Calculated properties

crystal; symmetry; case; functional; remark; surface energy [J/m^2]
Ta2SiC; P63/mmc; (10-12) surface; r²SCAN; -; 2.47
NiO6TeTi; P-31c; (0001)-oriented surface; r2SCAN+U; may be polar; 1.73
Cu3Er3Sb4; I-43d; (100)-oriented surface; r2SCAN+rVV10; may be polar; 1.38
O9Sr3W2; C2/c; (10-2)-oriented surface; r²SCAN; -; 0.65
KNbNd2O6; P21/c; (011)-oriented surface, different surface termination; r²SCAN; may be polar; 1.10
As2BeK4; R-3m; (10-17)-oriented surface; r2SCAN+rVV10; -; 0.35
Hf2Sb3Zn; P-4m2; (113)-oriented surface; r²SCAN; -; 1.01
α-distrontium diphosphate; -; (012)-oriented surface; r2SCAN+rVV10; -; 0.86